At the PBE+D3(BJ) level, ordered Zr0.5Ti0.5SnTe4 in P2/m, #10 shows a mean distance from the Te site to its 3 nearest neighbours of 2.905 Å.